First-principles data

Q: What does DFT (r2SCAN) give for an O atom (bonded to 2 In and 1 Zn; 3.48 Å from the defect) at interstitial H (charge -1; as a hydroxyl; nearest metals Zn at 2.4 Å, In at 2.5 Å, In at 2.5 Å, In at 2.6 Å and Ga at 2.9 Å) in low-density a-InGaZnO$_4$ (ρ = 5.53 g/cm³) (remark: such values missed their lab check; a learned potential made the glass; it may ionize in a larger cell; metals trap two of the electrons, and in HSE06 such forms are almost never as stable as charge +1)?
A: The oxygen-17 quadrupolar coupling C_Q is 5.16 MHz and the quadrupolar asymmetry parameter η$_Q$ is 0.10.